First-principles data

We ran PBE+U on monoclinic Sn2Co3O8 (P21/c) and found that its energy of formation is -1.6 eV/atom.

We ran PET-OMat-S (machine-learned potential) on tetragonal Ni5PtMn4 (P4/mmm) and found that its energy of formation is -0.1 eV/atom.

We ran DFT-PBE on rhombohedral Bi2LiNaO6 (R32) (remark: doubtful: it includes the strain energy of another functional's geometry) and found that its energy of formation is -1.1 eV/atom.

When CaLaSn2O6 (R32) is calculated with DFT-PBE, the energy of formation is -2.2 eV/atom.

We ran DFT-PBEsol on hexagonal SnNi2 (P63/mmc) and found that its energy of formation is -0.2 eV/atom.

We ran DFT-PBE on orthorhombic Co2Rh3Hf2Nd (Pbam) and found that its energy of formation is -0.4 eV/atom.

We ran RPBE on rhombohedral B2NP (R3m) and found that its energy of formation is -0.2 eV/atom.

We ran DFT (r2SCAN) on hexagonal Cd4Sb2Se (P-6m2) and found that its energy of formation is -0.2 eV/atom.

When orthorhombic MoW2NbSe8 (Pmm2) is calculated with TPSS (remark: doubtful: it includes the strain energy of another functional's geometry), the energy of formation is -0.6 eV/atom.

When monoclinic ordered Ta0.5Nb0.5Si2 (P2) is calculated with PET-MAD-S 1.6 (machine-learned potential), the energy of formation is -0.5 eV/atom.

We ran DFT (LDA) on tetragonal SnInAg6 (P4/mmm) (remark: doubtful: it includes the strain energy of another functional's geometry) and found that its energy of formation is 0.0 eV/atom.

When HfTiGe2 (P21/m) is calculated with DFT-PBE, the energy of formation is -0.6 eV/atom.

When monoclinic NbW3Si8 (P2/m) is calculated with DFT (LDA) (remark: doubtful: it includes the strain energy of another functional's geometry), the energy of formation is -0.5 eV/atom.

We ran DFT (LDA) on trigonal TaZrS3Te (P3m1) (remark: doubtful: it includes the strain energy of another functional's geometry) and found that its energy of formation is -1.1 eV/atom.

When cubic NbY (Pm-3m) is calculated with PET-OMat-S (machine-learned potential), the energy of formation is 0.5 eV/atom.

We ran LAK on ScBi2FeO6 (R3) (remark: not the ground state; doubtful: it includes the strain energy of another functional's geometry) and found that its energy of formation is -2.1 eV/atom.

When trigonal Sn3Si3C4Ge2 (P3m1) is calculated with DFT (LDA) (remark: doubtful: it includes the strain energy of another functional's geometry), the energy of formation is 0.5 eV/atom.

When cubic FeRu (Pm-3m) is calculated with vdW-DF-cx, the energy of formation is 0.2 eV/atom.

When rhombohedral Li2Cl3 (R-3c) is calculated with PET-OMAD-S (machine-learned potential), the energy of formation is -1.3 eV/atom.

When tetragonal Al7SrKGe (P4mm) is calculated with PET-OMat-S (machine-learned potential), the energy of formation is -0.1 eV/atom.

When hexagonal In3Au (P63/mmc) is calculated with PBE+D3(BJ), the energy of formation is 0.0 eV/atom.

In the lab, InP (F-43m) shows a formation enthalpy of -88.7 kJ/mol (298 K). We ran PET-OMat-S (machine-learned potential) on InP and found that its energy of formation is -0.2 eV/atom.

We ran DFT-PBEsol on trigonal ordered MnS0.5Se0.5 (P3m1) (remark: not the ground state; doubtful) and found that its energy of formation is -0.3 eV/atom.

We ran SevenNet-0 (machine-learned potential) on CsLiNb2O6 (R32) and found that its energy of formation is -2.3 eV/atom.

When tetragonal Mn2K3RbF12 (P-4m2) is calculated with PBE+U, the energy of formation is -2.9 eV/atom.

When rhombohedral ordered RuGe0.75Sn0.25 (R3) is calculated with PET-OMat-S (machine-learned potential), the energy of formation is -0.2 eV/atom.

When YRuBi (F-43m) is calculated with SevenNet-0 (machine-learned potential), the energy of formation is -0.5 eV/atom.

We ran DFT (r2SCAN) on orthorhombic HfSi3O8 (Pmm2) (remark: doubtful: it includes the strain energy of another functional's geometry) and found that its energy of formation is -2.9 eV/atom.

When tetragonal GaIn5N6 (P-4m2) is calculated with PET-MAD-S 1.6+D3(BJ) (machine-learned potential), the energy of formation is -0.2 eV/atom.

When Ba2InPO6 (P4/mmm) is calculated with DFT-PBE, the energy of formation is -2.0 eV/atom.

When tetragonal WTiTe8 (P422) is calculated with SCAN (remark: doubtful: it includes the strain energy of another functional's geometry), the energy of formation is -0.2 eV/atom.

We ran DFT-PBEsol on cubic TiSiO4 (F-43m) (F-43m before relaxation) and found that its energy of formation is -3.0 eV/atom.